Q: What does r²SCAN+rVV10 give for Ba$_{9}$CN$_{10}$Nb$_{2}$O in P-1?
A: The theoretical density is 5.68 g/cc, the energy relative to competing phases is -25 meV atom⁻¹ and the cohesive energy is 5.30 eV/atom.

Q: What does DFT-r2SCAN give for Cr$_{2}$FeS$_{4}$ in C2/m?
A: The theoretical density is 4.06 g/cc, the energy relative to competing phases is 30 meV atom⁻¹ and the cohesive energy is 4.25 eV/atom.
Experimentally, Cr2FeS4 (daubréelite, Fd-3m) has a density of 3.83 g/cm³.

Q: What does DFT-r2SCAN give for Sr3AlO in Pm-3m?
A: The theoretical density is 3.67 g/cc, the energy relative to competing phases is 20 meV atom⁻¹, the cohesive energy is 3.64 eV/atom and the density of states at the Fermi level is 0.38 per eV per atom.

Q: What does r²SCAN+rVV10 give for InLa$_{3}$Te$_{6}$ in Pnnm?
A: The theoretical density is 6.51 g/cc, the energy relative to competing phases is 9 meV atom⁻¹ and the cohesive energy is 4.55 eV/atom.

Task: estimate the DFT-r2SCAN result for AlN$_{2}$Sc in Pna2$_{1}$.
Answer: theoretical density 3.42 g/cc, energy relative to competing phases 177 meV atom⁻¹ and cohesive energy 6.03 eV/atom

Task: estimate the rev-vdW-DF2 result for AsBiHg in R3m.
Answer: theoretical density 8.79 g/cc, energy relative to competing phases 83 meV atom⁻¹ and density of states at the Fermi level 0.17 per eV per atom

Task: estimate the r²SCAN+rVV10 result for Te$_{2}$Ti$_{3}$ in I4/mmm.
Answer: theoretical density 6.01 g/cc, energy relative to competing phases 76 meV atom⁻¹, cohesive energy 4.59 eV/atom and density of states at the Fermi level 0.68 per eV per atom

Q: What does r²SCAN+rVV10 give for Dy$_{4}$MgS$_{7}$ in C2/m?
A: The theoretical density is 5.65 g/cc and the energy relative to competing phases is 38 meV atom⁻¹.

Task: estimate the r²SCAN+rVV10 result for Ca$_{3}$I$_{8}$Tl$_{2}$ in R-3m.
Answer: theoretical density 4.49 g/cc, energy relative to competing phases 32 meV atom⁻¹ and cohesive energy 3.22 eV/atom

Q: What does r²SCAN+rVV10 give for Cd$_{3}$Mg$_{2}$S$_{4}$Te in I-4m2?
A: The theoretical density is 4.16 g/cc, the energy relative to competing phases is 51 meV atom⁻¹ and the cohesive energy is 3.29 eV/atom.

Task: estimate the DFT-r2SCAN result for O$_{4}$PbZr in I4$_{1}$/a.
Answer: theoretical density 8.24 g/cc, energy relative to competing phases 47 meV atom⁻¹ and cohesive energy 5.62 eV/atom

Task: estimate the r²SCAN+rVV10 result for Ho$_{3}$NOSe$_{2}$ in C2/m.
Answer: theoretical density 8.09 g/cc and energy relative to competing phases 4 meV atom⁻¹

Q: What does DFT-r2SCAN give for Al in Fm-3m?
A: The theoretical density is 2.82 g/cc, the energy relative to competing phases is 1 meV atom⁻¹, the cohesive energy is 3.59 eV/atom and the density of states at the Fermi level is 0.37 per eV per atom.
When Al (Fm-3m) is measured, the density is 2.7 g/cm³ (cubic, 293 K) and the cohesive energy is 3.39 eV per atom (0 K).

Task: estimate the DFT-r2SCAN result for SnNb2O6 in C2/c.
Answer: theoretical density 5.67 g/cc, energy relative to competing phases -29 meV atom⁻¹ and cohesive energy 6.27 eV/atom

Q: What does DFT-r2SCAN give for B$_{4}$Cr$_{2}$Mo in Immm?
A: The theoretical density is 6.61 g/cc, the energy relative to competing phases is 22 meV atom⁻¹, the cohesive energy is 5.75 eV/atom and the density of states at the Fermi level is 0.33 per eV per atom.

Task: estimate the DFT-r2SCAN result for Al$_{3}$La$_{2}$Sc in R-3m.
Answer: theoretical density 4.58 g/cc, energy relative to competing phases 7 meV atom⁻¹ and density of states at the Fermi level 0.46 per eV per atom